{"formula": "α-Bi₂O₅Se", "sg": "Aem2, #39", "case": "Va_Se⁰, 32-atom supercell, elemental reference states", "xc": "PET-OMat-S+D3(BJ) (machine-learned potential)", "ΔE_f [eV]": 6.25}
{"formula": "HfSe₆TaZr", "case": "Ta_Hf⁰ in a sheet, 36-atom supercell, elemental reference states", "xc": "DFT-LDA", "ΔE_f [eV]": 1.75}
{"formula": "hexagonal NPdTi₂", "sg": "P6₃/mmc, #194", "case": "Pdᵢ⁰, 32-atom supercell, elemental reference states", "xc": "r²SCAN", "remark": "doubtful", "ΔE_f [eV]": 4.46}
{"formula": "perovskite CaCsH₃", "case": "Va_Ca⁰, 40-atom supercell, elemental reference states", "xc": "PET-OMat-S+D3(BJ) (machine-learned potential)", "ΔE_f [eV]": 7.34}
{"formula": "tetragonal Al₃Co₂", "sg": "I4/mmm, #139", "case": "Va_Al⁰ (next to 9 Al and 5 Co), 25-atom simulation cell, Al-rich chemical potentials", "xc": "r²SCAN", "ΔE_f [eV]": 2.24}
{"formula": "ScAlN2", "sg": "P2/m", "case": "neutral Sc vacancy (site 1 of 2), 24-atom cell, from the pure elements", "xc": "PET-OMat-S (machine-learned potential)", "ΔE_f [eV]": 8.33}
{"formula": "tetragonal AlHfIr₂Sr", "sg": "I4̄m2, #119", "case": "Va_Hf⁰, 25-atom supercell, elemental reference states", "xc": "r2SCAN+SOC", "remark": "doubtful: it includes the strain energy of another functional's geometry", "ΔE_f [eV]": 3.39}
{"formula": "Ba2ZrSnO6", "sg": "Fm-3m", "case": "neutral Li interstitial, 40-atom cell, from the pure elements", "xc": "SCAN", "remark": "doubtful: it includes the strain energy of another functional's geometry", "ΔE_f [eV]": 2.92}
{"formula": "monoclinic Ga₈S₂Se₅Te", "sg": "Pm, #6", "case": "Teᵢ⁰, 32-atom supercell, elemental reference states", "xc": "HSE06+D3(BJ)", "remark": "doubtful: it includes the strain energy of another functional's geometry", "ΔE_f [eV]": 1.81}
{"formula": "Hf6ZrCN6", "sg": "R3m", "case": "neutral N vacancy (site 6 of 6), 42-atom cell, from the pure elements", "xc": "rev-vdW-DF2", "remark": "doubtful: it includes the strain energy of another functional's geometry", "ΔE_f [eV]": 3.88}
{"formula": "rhombohedral CrN₄Ti₃", "sg": "R3̄m, #166", "case": "Va_Cr⁰, 32-atom supercell, elemental reference states", "xc": "SevenNet-0 (machine-learned potential)", "ΔE_f [eV]": 0.70}
{"formula": "trigonal S₇SeSn₃Ta", "sg": "P3m1, #156", "case": "Se_S⁰ (site 7 of 7), 36-atom supercell, elemental reference states", "xc": "PET-OMAD-S (machine-learned potential)", "remark": "doubtful: it includes the strain energy of another functional's geometry", "ΔE_f [eV]": 0.22}
{"formula": "trigonal Pt₄Se₅Te₅Ti", "sg": "P3m1, #156", "case": "Va_Te⁰ (site 3 of 5), 45-atom supercell, elemental reference states", "xc": "r2SCAN+D3(BJ)", "ΔE_f [eV]": 1.57}
{"formula": "rhombohedral NV₂Zn", "sg": "R3̄m, #166", "case": "neutral antisite vanadium on the Zn sublattice, 28-atom supercell, elemental reference states", "xc": "PET-OMat-S (machine-learned potential)", "ΔE_f [eV]": 0.03}
{"formula": "monoclinic AlZn₇", "sg": "C2/m, #12", "case": "Hᵢ⁰, 32-atom simulation cell, Al-rich chemical potentials", "xc": "PET-OMAD-S (machine-learned potential)", "ΔE_f [eV]": 0.81}
{"formula": "VNi6Si", "sg": "P4/mmm", "case": "neutral V vacancy, 32-atom cell, from the pure elements", "xc": "r²SCAN", "ΔE_f [eV]": 1.84}
{"formula": "Ta3NbV2C6", "sg": "P3m1", "case": "neutral C vacancy (site 6 of 6), 48-atom cell, from the pure elements", "xc": "r²SCAN", "ΔE_f [eV]": 0.07}
{"formula": "Ca2MnNi4As3", "sg": "P-4m2", "case": "neutral H interstitial, 30-atom cell, from the pure elements", "xc": "DFT-LDA", "remark": "not the ground state; doubtful: it includes the strain energy of another functional's geometry", "ΔE_f [eV]": -0.67}
{"formula": "monoclinic In₆S₂Se₃", "sg": "C2/m, #12", "case": "Sᵢ⁰, 33-atom supercell, elemental reference states", "xc": "HSE", "remark": "doubtful: it includes the strain energy of another functional's geometry", "ΔE_f [eV]": 0.12}
{"formula": "monoclinic Sb₄SeTe₂", "sg": "C2/m, #12", "case": "Va_Te⁰ (site 1 of 2), 42-atom supercell, elemental reference states", "xc": "DFT-LDA", "remark": "doubtful: it includes the strain energy of another functional's geometry", "ΔE_f [eV]": 1.73}
{"formula": "In2TeS4", "sg": "I4/m", "case": "neutral In vacancy, 28-atom cell, from the pure elements", "xc": "HSE", "remark": "doubtful: it includes the strain energy of another functional's geometry", "ΔE_f [eV]": 4.25}
{"formula": "monoclinic Cd₅S₃Se₃Zn", "sg": "Cm, #8", "case": "Va_Cd⁰ (site 4 of 5), 24-atom supercell, elemental reference states", "xc": "vdW-DF2", "remark": "doubtful: it includes the strain energy of another functional's geometry", "ΔE_f [eV]": 2.82}
{"formula": "monoclinic CdHg₂S₃", "sg": "C2, #5", "case": "Va_S⁰ (3-fold site), 24-atom supercell, elemental reference states", "xc": "OFR2", "remark": "doubtful: it includes the strain energy of another functional's geometry", "ΔE_f [eV]": 1.50}
{"formula": "triclinic C₂N₅V₂Zr₅", "sg": "P1, #1", "case": "Va_N⁰ (site 2 of 5), 28-atom supercell, elemental reference states", "xc": "HSE", "remark": "doubtful: it includes the strain energy of another functional's geometry", "ΔE_f [eV]": 2.54}
{"formula": "cubic AuNi₄Sc", "sg": "F4̄3m, #216", "case": "Ni_Au⁰, 24-atom supercell, elemental reference states", "xc": "PET-OMat-S (machine-learned potential)", "ΔE_f [eV]": 0.92}
{"formula": "tetragonal CuGa₂Rh₄Y", "sg": "P4/mmm, #123", "case": "Rh_Ga⁰ (8-fold site), 32-atom supercell, elemental reference states", "xc": "r²SCAN", "ΔE_f [eV]": 3.59}
{"formula": "monoclinic As₃GaIn₂", "sg": "Pm, #6", "case": "In_Ga⁰ (site 1 of 2), 24-atom supercell, elemental reference states", "xc": "SCAN+rVV10", "remark": "doubtful: it includes the strain energy of another functional's geometry", "ΔE_f [eV]": 0.05}
{"formula": "monoclinic Cd₄Hg₂Se₅Te", "sg": "Cm, #8", "case": "Va_Cd⁰ (site 4 of 4), 36-atom supercell, elemental reference states", "xc": "PET-OMAD-S (machine-learned potential)", "ΔE_f [eV]": 2.57}
{"formula": "YPd5Ga", "sg": "P4/mmm", "case": "neutral Ga interstitial, 28-atom cell, from the pure elements", "xc": "r²SCAN", "ΔE_f [eV]": -1.84}
{"formula": "tetragonal Pt₂Rh₅", "sg": "I4/mmm, #139", "case": "Va_Rh⁰ (site 2 of 3), 35-atom simulation cell, Rh-rich chemical potentials", "xc": "r²SCAN", "ΔE_f [eV]": 1.27}
{"formula": "orthorhombic As₂BIn₂P", "sg": "Imm2, #44", "case": "As_P⁰, 30-atom supercell, elemental reference states", "xc": "r²SCAN", "ΔE_f [eV]": -0.01}
{"formula": "S₃SeSnTi", "case": "Va_Se⁰ (next to 2 Sn and 1 Ti) in a sheet, 36-atom supercell, elemental reference states", "xc": "HSE", "ΔE_f [eV]": 0.99}